Computed values

formula  space group  system  method  remark  result
S10 Sn1 Ti4  C2/m, monoclinic  +1.2% (001) biaxial strain  PET-MAD-S 1.6+D3(BJ) (machine-learned potential)  -  average volume per atom 20.2 A^3/atom
La2 O7 Zr2  Fd-3m, cubic  -  GGA-PBEsol  -  computed minimum direct band gap 4.023 eV
IrCo2  P-3m1  -  MACE-MPA-0 (machine-learned potential)  -  polycrystalline shear modulus in the Voigt-Reuss-Hill approximation 137.0 GPa; Young's modulus (Voigt–Reuss–Hill average) 349.1 GPa; C11 492.2 GPa; C12 178.4 GPa; C13 135.6 GPa; C33 444.8 GPa
Fe1 Nb2 Ni9  P4/mmm, tetragonal  -  GGA-PBEsol  -  E_f -0.18 eV/atom
Al2 Ir3 Ta1  P4/mmm, tetragonal  P = 10 GPa  r²SCAN  -  average volume per atom 13.7 A^3/atom
ordered Rb0.5K0.5ScS2  P-6m2, hexagonal  -  PET-MAD-S 1.6+D3(BJ) (machine-learned potential)  -  C44 33.81 GPa; ν_VRH 0.228; isotropic aggregate VP 5.743 km s⁻¹; polycrystalline shear wave velocity 3.408 km s⁻¹; Debye temperature (elastic) 394.0 K
C10F8  P21/c  +0.8% uniaxial strain along [010]  HISS  doubtful  hole effective mass mh* harmonically averaged over directions 7.244 m_e
P4 V3 W1  Pm, monoclinic  -  r²SCAN  -  average volume per atom 13.7 A^3/atom